Computed values

GeC4Si3 (P3m1) was studied in DFT (PBE), where its calculated band gap equals 1.19 eV.